| Formula | System | Functional | Remark | Al 2p3/2 core-level binding energy (CLBE, from the surface's pre-adsorption vacuum level, aligned to one measured peak) [eV] |
|---|---|---|---|---|
| amorphous Al2O3 with 7.2 OH per nm² | surface Al atom (bonded to 5 O, and to N of the adsorbate; 2.0 Å below the adsorbate-free surface's top heavy atom) beside intact adsorbed N2H4, coverage 0.90 per nm² | HSE06 ΔSCF on r2SCAN+rVV10 geometries | one small patch, and a learned potential made the glass; the surface is metastable, as it has a lower form; its calibration, in a metal, may not carry over | 79.81 |